Crystal  Symmetry  System  Theory  Remark  ¹³⁹La Fermi contact hyperfine coupling [MHz]  Axial component T of the ¹³⁹La A-tensor (A∥ = a$_{iso}$ + 2T) [MHz]
hexagonal La2O3  P-3m1  Si on La's site next to interstitial O, charge 0, spin 1/2, about C1 symmetry, nucleus: La with 7 O at 2.35 to 2.74 Å, 2.64 Å from the atom with the most spin, mean of 2 alike  DD-PBE0 on HSE06 geometries  this charge is never the stable one; the isotropic part lacks core polarization  -10.9  -1.16